{"formula": "Mo4As3P", "sg": "Pm", "xc": "GGA-PBEsol", "remark": "doubtful: the average over energy may be far from the value at the Fermi level itself, and can even change the other way", "N(E) within ~0.4 eV of E_F [states/eV per atom]": 0.632}
{"formula": "tetragonal Zn₃Pt₄ScSr₂", "sg": "#115", "xc": "HISS", "N(E) within ~0.4 eV of E_F [states/eV per atom]": 0.329}
{"formula": "rhombohedral In₂S₃", "sg": "#167", "xc": "HISS", "calculated largest spacing between adjacent energy levels near the Fermi level [eV]": 2.176, "calculated occupied-unoccupied gap [eV]": 2.176, "lab value": "In2S3 (β, I41/amd): band gap = 2.0 eV"}
{"formula": "orthorhombic PuSb₂", "sg": "#64", "xc": "optPBE-vdW", "net magnetization [μ_B/atom]": 1.66}